formula & system & method & remark & q(E$_F$ = E$_{VBM}$), a-ZrO$_2$ [e] & stable charge state at the CBM of amorphous ZrO$_2$ [e] \\
\hline
extra H atom at an interstitial site near the amorphous ZrO$_2$/amorphous Al$_2$O$_3$ interface & 4.7 Å inside a-Al$_2$O$_3$ from interface 2, coordinated by 1 O (q = +1) or 2 Al (q = -1) & TASK & one site in one model; shallow levels aren't counted; its depth differs with its charge & 1 & -1 \\